Computed values

## a-SiO2 with 4.1 surface OH sites per nm², band of the N-C stretch of CH3 bonded to N (mixed with the C-C stretch of CH3 bonded to C; the lower in wavenumber of 2 such; one mode per cell) at the reacting site before the step (O)2Hf(NEtMe)2* + H2O → (O)2Hf(NEtMe)(OH)* + HNEtMe (earlier: Hf(NEtMe)4 binds at O-H and loses NEtMe as HNEtMe, then the grafted group loses NEtMe as HNEtMe to another O-H), cell area 1.5 nm²
r2SCAN+rVV10 results
remark: one small patch, and a learned potential made the glass
mean internuclear distance r of the bonds taking part in the stretch: 1.456 Å
Cartesian interatomic force constant along the bond: 19.5 eV/Å²
portion of the band attributable to the stated motion: 29 %